Compound & Space group & Case & Method & RPBE molecular adsorption energy of N$_{2}$ [eV] \\
\hline
cubic Be$_{4}$MnTi (111) surface & F$\bar{4}$3m & - & RPBE & -1.68 \\
La4Ir2Cl & R-3m & (0001) surface & RPBE & -0.19 \\
tetragonal Al$_{2}$CoNi (102) surface & P4/mmm & - & RPBE & -0.31 \\
TiGaSi & Cmcm & (151) surface & RPBE & -0.46 \\
tetragonal GeSc$_{4}$Se$_{3}$ (100) surface & I4/mmm & - & RPBE & -0.21 \\
hexagonal GaSiTi$_{6}$ (20$\bar{2}$1) surface & P$\bar{6}$m2 & - & RPBE & -3.06 \\
cubic Ca$_{3}$InO (100) surface & Pm$\bar{3}$m & - & RPBE & -0.15 \\
orthorhombic B$_{2}$MoNi (210) surface & Pnma & - & RPBE & -0.40 \\
orthorhombic FeMn$_{3}$ (110) surface & Pmmm & - & RPBE & -0.58 \\
α-molybdenum disilicide (110) surface & I4/mmm & - & RPBE & -0.57 \\
orthorhombic HfNZr (012) surface & Pmn2$_{1}$ & - & RPBE & -3.07 \\
monoclinic PSe$_{5}$Zr$_{4}$ (100) surface & C2/m & - & RPBE & -0.19 \\